DFT results

HSE06-D3(BJ)//r2SCAN+rVV10 with a ωB97M-V cluster correction run on otherwise H-covered Si(001)-2×1, with its top two layers of Ge, reaction B2H6(g) → BH3* + BH3(g) (dissociative adsorption) at the two atoms of one dimer (bare Ge and bare Ge), 2.36 nm² cell (remark: not checked against measurements) finished: adsorption energy before reaction (negative if bound) = -0.40 eV, reaction energy (from the separated reactants to the separated products) = 0.59 eV
rev-vdW-DF2//r2SCAN+rVV10 run on a-SiO2 with 4.1 OH/nm², etch step (*O)2SiF(OH) + HCl(g) → (*O)SiClF(OH) + *OH (HCl breaking the Si-O back bond), starting geometry around one Si atom: Si-F bond of 1.59 Å, Si-O bonds of 1.59, 1.61 and 1.63 Å, in a cell of 1.45 nm² (remark: not checked against measurements; one patch of a glass that a learned potential made; one site of one small amorphous model; the reference surface relaxed to a lower form; the surface is metastable, as it has a lower form) finished: adsorption energy before reaction (negative if bound) = -0.47 eV, reaction energy (from the separated reactants to the product) = 0.39 eV, reaction energy (from the separated reactants to the product, at the best site found) = -0.16 eV
rev-vdW-DF2//r2SCAN+rVV10 run on bare tetragonal SrTiO3(001), TiO2-ended, etch step CH3Cl(g) → CH3 (on 1 O) + Cl (on 1 Ti) (CH3Cl breaking its C-Cl bond), 1.21 nm² cell (remark: not checked against measurements) finished: adsorption energy before reaction (negative if bound) = -0.55 eV, reaction energy (from the separated reactants to the product) = -1.28 eV
RPBE//r2SCAN+rVV10 run on GaP(110) (clean surface), reaction Al(CH3)3(g) → Al(CH3)2* + CH3* (dissociative adsorption; Al(CH3)2 goes to the P atom and CH3 to the Ga atom) at two bonded surface atoms (bare Ga and bare P), 1.25 nm² supercell (remark: not checked against measurements) finished: adsorption energy before reaction (negative if bound) = -0.07 eV, reaction energy (from the separated reactants to the product) = -0.19 eV
RPBE//r2SCAN+rVV10 run on bare Al(111), reaction MoCl5 → MoCl4* + Cl* (dissociative adsorption), 1.10 nm² cell (remark: not checked against measurements) finished: adsorption energy before reaction (negative if bound) = -2.08 eV, reaction energy (from the separated reactants to the product) = -2.41 eV, reaction energy (from the separated reactants to the product, at the best site found) = -2.68 eV
RPBE//r2SCAN+rVV10 run on hydroxylated m-HfO2(001) (7.6 bridging OH nm⁻²), reaction O-H* + Ti(OiPr)4 → O-Ti(OiPr)3* + iPrOH (first ligand exchange), 1.06 nm² surface cell (remark: not checked against measurements) finished: adsorption energy before reaction (negative if bound) = 0.84 eV, reaction energy (from the separated reactants to the separated products) = 0.48 eV, reaction energy (from the separated reactants to the separated products, at the best site found) = 0.05 eV, reaction energy (from the separated reactants to the adsorbed products, before desorption) = 1.10 eV, desorption energy of the gaseous product = -0.62 eV
HSE06-D3(BJ)//r2SCAN+rVV10 run on hydroxyl-covered α-Al2O3(0001) surface bearing 15.3 bridging OH groups nm⁻², reaction O-H* + SiH2Cl2 → O-SiH2Cl* + HCl (first ligand exchange), 1.37 nm² surface cell (remark: not checked against measurements) finished: adsorption energy before reaction (negative if bound) = -0.74 eV, reaction energy (from the separated reactants to the separated products) = -0.07 eV, reaction energy (from the separated reactants to the separated products, at the best site found) = -0.52 eV, reaction energy (from the separated reactants to the adsorbed products, before desorption) = -0.44 eV, desorption energy of the gaseous product = 0.37 eV
ωB97M-V//r2SCAN+rVV10 run on adsorbate-free anatase TiO2(101), etch step *TiF + HF(g) → *TiF-F + H (on 1 O) (HF splitting its H-F bond; once the site has reacted with 1 HF), 1.16 nm² surface cell (remark: not checked against measurements) finished: adsorption energy before reaction (negative if bound) = -0.75 eV, reaction energy (from the separated reactants to the product) = 0.26 eV
RPBE//r2SCAN+rVV10 run on clean Si(001)-(2×1) surface with a nearby P atom in the nearest equivalent top site without a bond to the reaction site, reaction AsH3(g) → AsH2* + H* (dissociative adsorption) at the two atoms of one dimer (bare Si and bare Si), 2.36 nm² surface cell (remark: not checked against measurements; the adsorbed state is at another site) finished: adsorption energy before reaction (negative if bound) = -0.46 eV
HSE06-D3(BJ)//r2SCAN+rVV10 run on fivefold site of ScF3(100), ligand transfer F* + AlCl(CH3)2 → Cl* + AlF(CH3)2, which hands Cl to a top Sc atom (originally bonded to 5 F), 1.62 nm² surface cell (remark: not checked against measurements) finished: adsorption energy before reaction (negative if bound) = -2.23 eV, reaction energy (from the separated reactants to the separated products) = -0.10 eV
rev-vdW-DF2//r2SCAN+rVV10 run on otherwise saturated Cl/Si(001)-(2×1) surface, reaction H2O(g) → OH* + H* (dissociative adsorption) at the two atoms of one dimer (bare Si and bare Si), 2.36 nm² supercell (remark: not checked against measurements) finished: adsorption energy before reaction (negative if bound) = -1.15 eV, reaction energy (from the separated reactants to the product) = -2.64 eV
HSE06-D3(BJ)//r2SCAN+rVV10 run on β-Si3N4(0001) with 6.0 NH2 and 6.0 NH per nm², etch step (*N)2(*NH)SiF + PF5(g) → (*N)2SiF2···*NH(PF4) (PF5 adding across the Si-N back bond (to *NH)), 1.50 nm² cell (remark: not checked against measurements) finished: adsorption energy before reaction (negative if bound) = -0.43 eV